Calculated properties

MACE-MPA-0 (machine-learned potential) predicts that Cd6Te5Se (space group Cm) (+2.25% biaxial strain in the (010) plane) has a lowest optical phonon at the zone centre (negative if imaginary) of 27.20 cm⁻¹.
vdW-DF-C09 gives alpha-AuO2F6 (at p = 1 GPa) a calculated band gap of 0.38 eV.